At the rev-vdW-DF2 level, O2 on O-precovered Ru(10-15) (8.9 O/nm²) (1.35 nm² of surface per periodic cell) (remark: the layer rearranges into a higher form than its reference, and a lower one may exist; the search may have missed a lower arrangement of the layer) shows a shortest interfacial O–Ru bond, adsorbate O to surface Ru of 1.95 Å and an O–O bond distance in the adsorbate of 1.36 Å.